* trigonal ordered In0.5Ga1.5Sb (P-3m1, No. 164): SevenNet-l3i5 (machine-learned potential) θD from elastic constants 70.65 K
* triclinic O12Pb3Sr4Zr (P-1, No. 2): r2SCAN+SOC calculated minimum direct band gap 1.693 eV
* orthorhombic HfO4Sn (Pmmm, No. 47): r2SCAN compression modulus 221 GPa
* monoclinic CNNbTi (P2_1/m, No. 11): PBEsol V/N 10.2 Å3/atom
* monoclinic Co10NbTi (C2/m, No. 12): PBEsol compression modulus 229 GPa
* GaAl3N4 (R-3m): PET-MAD-S 1.6 (machine-learned potential) V/N 8.5 Å3/atom
* orthorhombic Hf3InTi2 (Cmmm, No. 65): HSE06 N(E) within ~0.2 eV of EF 0.764 states/eV per atom
* orthorhombic YAlO3 (yttrium orthoaluminate) (Imma, No. 74), uniaxial strain ∥ [100]: -3%, transverse dimensions constant: PBEsol static εr 18.6 [experiment: unstrained YAlO3 (phase not stated): static permittivity = 16 (77 K, at 10 GHz)]